Calculated properties

Within r2SCAN meta-GGA, monoclinic InAlTe3 (Cc, monoclinic) is found to have a heat of formation of -0.51 eV per atom. Within r2SCAN meta-GGA, Cu6Zn2Ge (P-1) is found to have a heat of formation of -0.02 eV per atom.